1. BaFe2Se3 in Pm, at 300 K: r²SCAN+rVV10 median mean free path of heat-carrying phonons 1.9 nm, thermal-conductivity-weighted median phonon group velocity 1.2 km/s, median lifetime of heat-carrying phonons 1.7 ps
2. Ba3InS6Sm in R-3c, rhombohedral, at 600 K: r²SCAN+rVV10 median mean free path of heat-carrying phonons 16 nm, thermal-conductivity-weighted median phonon group velocity 2.4 km/s, median lifetime of heat-carrying phonons 6.0 ps
3. GeSSe in P21/c, monoclinic, at 600 K: r²SCAN+rVV10 median mean free path of heat-carrying phonons 13 nm, thermal-conductivity-weighted median phonon group velocity 1.6 km/s, median lifetime of heat-carrying phonons 7.4 ps
4. Mg2MnS6Sc2 in C2/m, monoclinic, at 300 K: r²SCAN median mean free path of heat-carrying phonons 25 nm, thermal-conductivity-weighted median phonon group velocity 3.4 km/s, median lifetime of heat-carrying phonons 6.3 ps
5. Y2AgZnAs2O2 in P-4m2, at 300 K: r²SCAN median mean free path of heat-carrying phonons 3.2 nm, thermal-conductivity-weighted median phonon group velocity 2.3 km/s, median lifetime of heat-carrying phonons 1.3 ps
6. B2GaO6Sc in R-3, rhombohedral, at 300 K: r²SCAN median mean free path of heat-carrying phonons 41 nm, thermal-conductivity-weighted median phonon group velocity 4.5 km/s, median lifetime of heat-carrying phonons 7.9 ps
7. Cu3K2S5U in Cmcm, orthorhombic, at 300 K: r²SCAN median mean free path of heat-carrying phonons 14 nm, thermal-conductivity-weighted median phonon group velocity 1.8 km/s, median lifetime of heat-carrying phonons 8.7 ps
8. GeHfNi2O6 in R3, rhombohedral, at 300 K: r²SCAN+U median mean free path of heat-carrying phonons 110 nm, thermal-conductivity-weighted median phonon group velocity 3.4 km/s, median lifetime of heat-carrying phonons 24 ps